crystal; space group; method; migration barrier for O by vacancies in all three directions, by HSE06 [eV]
ramsdellite TiO2; Pnma; HSE06 (on a learned potential's structures, which DFT didn't relax again where its forces were small, with any size correction from that potential's own relaxations, and in HSE06's lattice); 1.12